crystal, symmetry, functional, remark, ΔE_mix vs. Amm2 Co5Ni3B4 and Amm2 Fe5Ni3B4 [meV/atom]
B4 Co3 Fe2 Ni3, Amm2, r²SCAN, doubtful: it includes the strain energy of another functional's geometry, -4.838